Computed values

* SbBrCl3 [P1], neutral Cl-on-Br antisite (site 1 of 2), 30-atom cell, from the pure elements: rev-vdW-DF2 (remark: doubtful: it includes the strain energy of another functional's geometry) defect formation enthalpy ΔHf -0.21 eV
* YScO2 [R-3m], (11-20) surface, 10.6 Å film: MACE-MPA-0 (machine-learned potential) specific surface energy 0.77 J m⁻²
* Ti5HfN5 [C2/m, No. 12], substitutional Zr on the Ti site (Zr_Ti) (site 1 of 3), 20% Zr-doped: HSE electronic DOS in a window of about ±0.4 eV centered on the Fermi energy 0.329 states/eV per atom
* (100) LiKS surface [P4/nmm, No. 129], 17.1-Å-thick slab: DFT-LDA ionization potential 4.24 eV
* Hg4SiSe6 [Cc, No. 9], substitutional Al on the Si site (Al_Si), sublattice concentration 1/4: DFT-LDA (remark: doubtful: it includes the strain energy of another functional's geometry) substitution energy -0.07 eV
* Pt2Ti3Si3 [Cmcm, No. 63], substitutional Nb on the Ti site (Nb_Ti) (15-fold site), sublattice concentration 1/18: r²SCAN a-axis length 3.812 Å, b-axis length 10.07 Å, lattice constant c 12.55 Å, average bond length at the dopant site (15 nearest neighbors) 3.013 Å, volume change per atom 0.120 %
* HfGe3Si2N8 [C2/m, No. 12], substitutional C on the N site (C_N) (next to 1 Ge, 1 Hf and 2 Si), sublattice concentration 1/16: DFT-LDA (remark: doubtful: the moment doesn't fit the electron count, so bands are partly filled on this k-mesh) total spin moment ms of the cell 0.873 Bohr magnetons, highest spin moment of any atom 0.279 Bohr magnetons
* (100) InPd7 surface [I4/mmm, No. 139], 3.9-Å-thick slab: HSE WF 4.93 eV